DFT results

harmonic transition-state theory on optB88-vdW//rev-vdW-DF2 gives the reaction Ir(C2H4)2(acac)* → Ir(C2H4)(acac)* + C2H4* on Ir(111) precovered with 5.6 NH per nm² (1.61 nm² cell, acac: acetylacetonate) (remark: the same calculation in rev-vdW-DF2 missed its lab check on clean surfaces' barriers; the layer has a lower arrangement that the search missed; the layer rearranges into a higher form than its reference, and a lower one may exist; the search may have missed a lower arrangement of the layer; may be too fast, as any rise to the separated fragments isn't counted) a log10(kf/s⁻¹) at 200 °C of 4.8, a log10(kf/s⁻¹) at 300 °C of 6.5 and a log10(kf/s⁻¹) at 400 °C of 7.8. harmonic transition-state theory on r²SCAN+rVV10//rev-vdW-DF2 predicts that the elementary step CH3CH(CH3)OH* → CH3CH(CH3)O* + H* on Rh(111) precovered with 1.9 cyclopentadienyl groups per nm² (1.57 nm² cell) (remark: the same calculation in rev-vdW-DF2 missed its lab check on clean surfaces' barriers; the slab's lower magnetic state isn't used; may be too fast, as any rise to the separated fragments isn't counted) has a log10(kf/s⁻¹) at 200 °C of 8.5, a log10(kf/s⁻¹) at 300 °C of 9.3 and a log10(kf/s⁻¹) at 400 °C of 9.8.